Computed values

Q: What does r2SCAN+rVV10 give for a (001) slab of SmSbTe (P4/nmm, No. 129) (top layer Te, then Sm)?
A: The tensile surface stress averaged over directions is 1.9 N/m.

Task: estimate the r2SCAN result for a (10-10) slab of Ti5Si3C (P6_3/mcm, No. 193) (top layer Si, then Ti).
Answer: tensile surface stress averaged over directions 2.8 N/m